Computed values

We ran r2SCAN on InAs (F-43m) (in shear on (111) along [-1-12], other stresses relaxed) and found that its length of the most stretched In–As bond at 38.5% shear strain is 2.874 angstrom.